With HSE06 hybrid DFT, we obtain for monoclinic CsNiS (C2/m) a computed band gap of 0.00 eV. Calculations on CsIrO4 (C2/c) with r2SCAN meta-GGA yield a computed band gap of 0.76 eV.